Simulation summary

With r2SCAN, we obtain for tetragonal Sc₂CoNi [P4/mmm] an Im ε_inter at ħω = 3 eV of 14 and an Im ε_inter at ħω = 5 eV of 9.7.
With r2SCAN, we obtain for tetragonal K₂Ac₂Zr₃O₁₀ [I4/mmm] a basal-plane hole effective mass of 10 m0 and a hole effective mass along c of 3.0 m0.
With r2SCAN+rVV10, we obtain for RbK3Zn4Cl12 [R32] a n(Rb 4p) per atom summed over filled states of 6.0, an occupied Rb 4p band centre relative to the VBM of -8.48 eV, a n(K 3p) per atom summed over filled states of 6.0, an occupied K 3p band centre relative to the VBM of -10.80 eV, a n(Zn 3d) per atom summed over filled states of 10 and an occupied Zn 3d band centre relative to the VBM of -4.82 eV.
Calculations on orthorhombic BaHgSe₂ [Pmc2₁] with r2SCAN+rVV10 shifted to the HSE06 gap yield a long-wavelength limit of the optical refractive index n∞ of 2.66, an optical dielectric constant of 7.08, a refractive index at 589 nm of 3.00, a zero-frequency electronic birefringence Δn(0) of 0.109, an optical birefringence at 589 nm of 0.500 and a threshold energy for direct absorption of 1 per micrometer of 1.67 eV.